r2SCAN+rVV10 gives C$_{14}$H$_{15}$NO$_2$ in Aea2, #41 an energy above hull of 200 meV/atom, a cohesive energy of 4.92 eV/atom and a density of 1.34 g/cm³.
r2SCAN+rVV10 gives InAuRbCl$_6$ in C2, #5 an energy above hull of 87 meV/atom, a cohesive energy of 2.95 eV/atom, a density of 3.74 g/cm³ and a formation energy with spin-orbit coupling of -1.268 eV/atom.
r2SCAN+rVV10 predicts that ZnPd(NH3)4(C2O4)2·4H2O in I222 has an electron mass (along a) of 8.3 m_e, an electron mass (along c) of 9.8 m_e and an electron mass (along b) of 21 m_e.
r2SCAN+rVV10 predicts that CuFrS$_3$ in C2/c, #15 has a calculated least direct gap of 1.32 eV, a calculated band gap with spin-orbit coupling of 1.14 eV and a calculated least direct gap with spin-orbit coupling of 1.32 eV.
r2SCAN+rVV10 predicts that InAg$_2$NaCl$_6$ in R3, #146 has a hole mass (in the ab plane) of 4.5 m_e and a hole mass (along c) of 3.9 m_e.
r2SCAN+U gives MnCa$_2$SbO$_6$ in P2$_1$/m, #11 a shear modulus of 80.6 GPa, a Young's modulus of 205 GPa, a Poisson ratio of 0.27, a density of 4.97 g/cm³, a hydrostatic bulk modulus of 148 GPa and a universal anisotropy index of 0.35.
DFT (r2SCAN) gives Tutton's salt Cs$_2$Mg(SO$_4$)$_2$·6H$_2$O a mean electron mass of 0.51 m_e.
DFT (r2SCAN) gives Ga$_4$Au$_3$Ba$_2$Sb in P$\bar{4}$m2, #115 an electrons per atom (filled shells, Ba 5p) of 6.0, a band centre from the Fermi level (filled shells, Ba 5p) of -13.62 eV, an electrons per atom (filled shells, Au 5d) of 9.6, a band centre from the Fermi level (filled shells, Au 5d) of -4.86 eV, an electrons per atom (filled shells, Ga 4s) of 1.5 and a band centre from the Fermi level (filled shells, Ga 4s) of -5.99 eV.